Calculated properties

[HSE06] monoclinic Ba2Ag2Cd2S5 (No. 12): mean distance from Ag to its 3 nearest neighbours = 2.516 Å
[r2SCAN] monoclinic Sr2AgAuPSb (No. 8): mean distance from Ag to its 3 nearest neighbours = 2.648 Å, mean distance from Au to its 3 nearest neighbours = 2.644 Å
[r2SCAN] orthorhombic La4Pt2Cu5Ag (No. 42): mean distance from Ag to its 3 nearest neighbours = 2.643 Å
[r2SCAN] orthorhombic Ca4Ag3AuP4 (No. 44): mean distance from Ag to its 3 nearest neighbours = 2.488 Å